Formula	Space group	System	Method	True shear stress (at 1.4% shear strain) [GPa]	True shear stress (at 3.5% shear strain) [GPa]	True shear stress (at 7% shear strain) [GPa]	True shear stress (at 10.5% shear strain) [GPa]	True shear stress (at 14% shear strain) [GPa]	True shear stress (at 17.5% shear strain) [GPa]
Si	Fd-3m	in shear on (111) along [-1-12], other stresses relaxed	RPBE	0.78	1.99	4.11	6.31	8.45	10.3